Simulation summary

| compound | symmetry | system | theory | remark | result |
|---|---|---|---|---|---|
| FeTi2S2Se2 | C2/m | - | GGA-PBEsol | - | electronic density of states at the Fermi level N(EF) 0.514 states/eV per atom; Voigt–Reuss–Hill shear modulus 81.97 GPa; Young's modulus E in the Hill approximation 199.6 GPa; Poisson's ratio (Hill) 0.217; polycrystalline longitudinal sound velocity 6.319 km s⁻¹; S-wave velocity of the polycrystalline material 3.797 km s⁻¹ |
| (100)-oriented TiNiGe surface | Pnma | 12.4 Å film | revTPSS | doubtful: it includes the strain energy of another functional's geometry | surface energy σ 2.70 J m-2 |
| W3MoS8 | Imm2 | neutral W vacancy defect (site 1 of 2), 24-atom cell | PBE+D3(BJ) | - | mean radial shift ⟨Δr⟩ of the defect's first neighbours (negative if inward) -0.014 Å; maximum change in position of a host atom 0.047 Å |
| BaSrZrRuO6 | Cm | - | GGA-PBE | - | formation energy -2.44 eV/atom |
| BaZn2As2 | - | (101)-cut slab, about 8 Å thick (on the ordered crystal's own axes), with P for the outermost As | GGA-PBEsol | - | calculated direct band gap 0.762 eV |
| Mg2CdSnO4 | Pm | - | vdW-DF-cx | - | calculated maximum gap around the Fermi energy 0.535 eV; calculated energy separation between the highest filled and lowest empty states 0.535 eV |
| cubic InAs | F-43m | neutral antisite As on the In sublattice, 32-atom cell, As-rich | DFT-LDA | - | defect formation enthalpy ΔHf 1.31 eV |
| (001)-oriented ε-FeSi-type NiSi surface | - | 4.5 Å film | GGA-PBEsol | - | electronic density of states near the Fermi level (within about 0.2 eV) 0.401 states/eV per atom |
| WMoSe3Te | C2/m | 2D sheet, 2 layers | rev-vdW-DF2 | - | ionization potential (IP) 4.79 eV |
| (110)-oriented half-Heusler ScAuSn surface | - | 9.2 Å film | GGA-PBE | - | surface energy σ 1.24 J m-2 |
| (110)-oriented TiSnS4 surface | Imma | 10.2 Å film | DFT-LDA | doubtful: it includes the strain energy of another functional's geometry | surface energy σ 0.43 J m-2 |
| ScGaBi2O6 | R3 | - | MACE-MPA-0 (machine-learned potential) | - | S-wave velocity of the polycrystalline material 2.297 km s⁻¹; Debye temperature from elastic constants 321.1 K |
| BaSrHfSnO6 | P2/m | - | GGA-PBEsol | - | average electron effective mass 0.36 m₀ |
| SrPd2Ge2 | I4/mmm | (100) surface, 4.4 Å film | GGA-PBEsol | - | electronic density of states near the Fermi level (within about 0.2 eV) 0.739 states/eV per atom |
| RuIr | C2/m | (100) surface, 4.4 Å film | r²SCAN | - | electronic density of states near the Fermi level (within about 0.2 eV) 1.419 states/eV per atom |
| FeB-type HfSi | - | neutral Si vacancy defect, 32-atom cell | r²SCAN | - | mean radial shift ⟨Δr⟩ of the defect's first neighbours (negative if inward) -0.021 Å; maximum change in position of a host atom 0.102 Å |